Crystal	Symmetry	Method	E_form [eV/atom]
Li6Cd3As4	R3m	r2SCAN	-0.64